Computed values

HISS run on fluorite-type RaF2, (110)-oriented surface, slab thickness = 9.0 Å finished: calculated minimum direct energy gap = 7.766 eV
DFT-PBEsol run on Ti2TaNbC4 [P4mm], Hf substituting for Ti (site 1 of 2), 1 in 8 finished: D(E) averaged from about 0.4 eV below to about 0.4 eV above EF = 0.284 states/eV per atom
hybrid DFT (HSE06) run on half-Heusler ZrCoBi finished: calculated energy band gap = 1.35 eV
DSH run on C2NH8Br [P2_1/m, no. 11], As_N, 1/4 substitution finished: calculated widest band gap in the vicinity of the Fermi level = 7.779 eV, calculated energy gap between occupied and unoccupied states = 7.779 eV
GAM run on SrAgTaS4 [P2_1/m, no. 11], (100)-oriented surface, slab thickness = 11.8 Å finished: E_vac − E_VBM = 5.91 eV
RS-DDH run on LaScB2O6 [R-3, no. 148] finished: calculated widest band gap in the vicinity of the Fermi level = 7.784 eV, calculated energy gap between occupied and unoccupied states = 7.784 eV
DD-r²SCANH run on orthorhombic MgGeN2, Pd_Ge, 1/8 substitution finished: calculated energy gap between occupied and unoccupied states = 1.972 eV, net spin magnetization integrated over the cell = 2 μB, largest atomic spin magnetic moment = 0.813 μB
r²SCAN+SOC run on Pd2Ag2Al [I4/mmm, no. 139], (110)-oriented surface, slab thickness = 6.1 Å (remark: doubtful) finished: D(E) averaged from about 0.2 eV below to about 0.2 eV above EF = 0.256 states/eV per atom